DFT results

bare (0001) face of ruthenium, reaction Hf(NMe2)4 → C8H23HfN4* + H* (by C-H scission; Hf(NMe2)4 = tetrakis(dimethylamido)hafnium) at a full inhibitor layer of pentanenitrile (bound by BuCN → C5H8N* + ½ H2; 2.5 per nm²), less one molecule per cell,, 10 Pa gas pressure, 1.57 nm² cell / transition-state theory on r²SCAN+rVV10 (remark: not checked against measurements; a higher saddle may lie on the way; an unconfirmed saddle; with estimated vibrations) / Arrhenius Ea of the reaction from the adsorbed state at 250 °C 0.02 eV / log10 of the prefactor of the reaction from the adsorbed state in s⁻¹ at 250 °C 13.1 / common logarithm of the forward reaction rate coefficient (per second, from the adsorbed state) at 250 °C 12.9 / log10 of the reactive sticking probability at 250 °C 0.0